DFT results

TASK on r2SCAN geometries gives cubic SrTiO$_3$ (Pm-3m) with Sb/(Sb+Ti) = 3.7% (6.2×10²⁰ cm⁻³) (periodically doped with neutral impurities, r2SCAN cell parameters from before doping, excluding SOC) (remark: the same calculation in HSE06 missed its lab check; forms that distort the whole host were lower) an electron optical mass (pristine host, rigid-band model, same carrier concentration) of 0.748 m₀ and a rigid-band unscreened plasma energy of the pristine host at equal electron density of 1.07 eV.